First-principles data

According to the bands' velocities (r2SCAN, with PBEsol's spin-orbit correction), Zr2SnC MAX phase in P63/mmc has an unscreened free-carrier plasma energy (r2SCAN meta-GGA, any SOC correction included) of 4.86 eV.
According to DFT-r2SCAN, Cu2HgO4 in C2/m has an atomic volume of 13.7 Å3/atom.
According to DFT-r2SCAN, MnSbSe2Cl in No. 12 has an atomic volume of 25.4 Å3/atom.
According to r2SCAN+U, Na6FeO4 in Cmc21 (remark: the magnetic order is undecided) has a net magnetization of 0.36 μ_B/atom.
According to DFT-r2SCAN, Zr8Sn4CN3 in P-3m1 has a formation enthalpy of -1.13 eV per atom.
According to r2SCAN+U, the Sr2MnMoO6(11-3) surface in No. 14 has a surface energy per unit area of 1.02 J/m².
According to r2SCANh, BaNb2O6 in No. 55 has a net magnetization of 0.00 μ_B/atom.
According to DFT-r2SCAN, Ge3Te4 in No. 160 has an atomic volume of 31.3 Å3/atom.